Computed values

formula & symmetry & system & theory & remark & result \\
\hline
rhombohedral GaAl5PAs5 & R3, #146 & neutral missing As atom (v_As) (site 1 of 3), supercell size: 24 atoms & DFT (r2SCAN) & doubtful & M_tot per cell 1.001 μB \\
monoclinic SnZrGe2O7 & C2, #5 & neutral missing O atom (v_O) (site 2 of 4), supercell size: 33 atoms & hybrid DFT (HSE06) & - & theoretical widest band gap in the vicinity of the Fermi level 3.448 eV; theoretical HOMO-LUMO gap 3.448 eV \\